Simulation summary

Sr2N2Cl(010) (space group C2/c, monoclinic), d_slab = 8.1 Å
functional: r2SCAN
surface energy γ: 0.70 J m⁻²

MgRb2IBr3 (space group C2/m, monoclinic)
functional: PET-OMAD-S (machine-learned potential)
V/N: 36.6 Å3/atom

Ga2TeSe (space group P-1, triclinic), neutral vacancy on the Te sublattice (site 2 of 2), 32 atoms/cell
functional: LDA
calculated ε(lowest unoccupied) − ε(highest occupied): 0.087 eV

Zr2BiNaO6 (space group R3, rhombohedral), Sn substituting for Bi, 1 out of 4
functional: r2SCAN
remark: doubtful: the cell isn't fully relaxed
net magnetic moment of the simulation cell (spin only): 1 μB
highest spin moment of any atom: 0.220 μB